Calculated properties

Crystal; Space group; Case; Method; Remark; Result
NiPdFeMn; P4mm, tetragonal; (110) slab, film 3.8 angstroms in thickness; DFT (PBEsol); -; "density of states N(E) averaged over approximately EF ± 0.2 eV 0.902 states/eV per atom; spin polarisation of the electronic states near the Fermi level -47.64 %; largest local spin magnetic moment μ_spin 3.763 μ_B"
Pd2LaGe2; I4/mmm, tetragonal; (100) slab, film 6.6 angstroms in thickness; r2SCAN meta-GGA; -; density of states N(E) averaged over approximately EF ± 0.2 eV 0.843 states/eV per atom
Cs; P63/mmc; (0001) surface, 8.8 Å film; DFT (PBEsol); -; density of states N(E) averaged over approximately EF ± 0.2 eV 1.197 states/eV per atom
MoWGeSi3; Amm2, orthorhombic; (010) slab, film 9.1 angstroms in thickness; DFT (PBEsol); -; density of states N(E) averaged over approximately EF ± 0.2 eV 0.477 states/eV per atom
zinc blende BiGa; -; -; r2SCAN+rVV10; -; density of states N(E) averaged over approximately EF ± 0.2 eV 0.064 states/eV per atom
Mo3W4; I4/mmm, tetragonal; (001) slab, film 11.0 angstroms in thickness; DFT (PBEsol); doubtful; density of states N(E) averaged over approximately EF ± 0.2 eV 0.859 states/eV per atom
rock salt HfN; Fm-3m, cubic; -; DFT (PBE); -; "density of states N(E) averaged over approximately EF ± 0.2 eV 0.303 states/eV per atom; ⟨vF⟩ 10.88 10⁵ m/s"
TiVS2; -; (010) film, about 12 Å thick (on the ordered crystal's own axes); DFT (PBE); -; density of states N(E) averaged over approximately EF ± 0.2 eV 0.697 states/eV per atom
beta-SrSi2; I41/amd; -; rev-vdW-DF2; -; density of states N(E) averaged over approximately EF ± 0.2 eV 0.291 states/eV per atom
BiY2O2; I4/mmm, tetragonal; (100) slab, film 7.8 angstroms in thickness; DFT (PBE); -; density of states N(E) averaged over approximately EF ± 0.2 eV 0.227 states/eV per atom
CaMn2P2; P-3m1; (11-20) surface, 5.6 Å film; DFT (PBEsol); -; "density of states N(E) averaged over approximately EF ± 0.2 eV 0.601 states/eV per atom; spin polarisation of the electronic states near the Fermi level -19.62 %; largest local spin magnetic moment μ_spin 2.599 μ_B"
orthorhombic NiGe; -; -; DFT (PBEsol); -; density of states N(E) averaged over approximately EF ± 0.2 eV 0.276 states/eV per atom